First-principles data

compound & case & theory & remark & energy of the crystal that it was cut from relative to the bulk monoclinic (P21/c) phase [meV per cation] \\
\hline
a free-standing (101) film of 8 cation layers cut from polar orthorhombic (Pca21) HfO2 & polar axis c, with 3 × (O replaced by NH) on each face per 36 Å² cell & r2SCAN on r2SCAN+rVV10 geometries & not checked against measurements & 61.7 \\